crystal	case	method	remark	activation energy of non-dissociative desorption at 250 °C (Arrhenius) [eV]	log10 of the attempt frequency for molecular desorption in s⁻¹ at 250 °C	base-10 logarithm of the rate constant for desorption of the intact molecule in s⁻¹ at 150 °C	base-10 logarithm of the rate constant for desorption of the intact molecule in s⁻¹ at 250 °C	base-10 logarithm of the rate constant for desorption of the intact molecule in s⁻¹ at 350 °C
bare molybdenum(110)	tricarbonyl(trimethylenemethane)ruthenium adsorbed on a full inhibitor layer of (dimethylamino)trimethylsilane (bound by SiMe3(NMe2) → SiC5H14N* + ½ H2; 2.0 per nm²), less one molecule per cell,, in-plane cell area 1.54 nm²	transition-state theory on r2SCAN+rVV10	not checked against measurements; the adsorbed molecule has taken so much charge that it has all but reacted; with estimated vibrations	5.79	19.8	-49.1	-35.9	-27.0